According to r2SCAN+rVV10 on rescaled rev-vdW-DF2 geometries, surfaceward diffusion of C at C49-TiSi₂(021) (Si termination) (axes a < c < b, 1.2 C atoms/nm², from its most stable site up to 2.37 Å deep to that on the surface) (remark: not checked against measurements; the real surface would probably be partly covered by its own adatoms) has an effective barrier for the overall process, ZPE not included of 0.75 eV.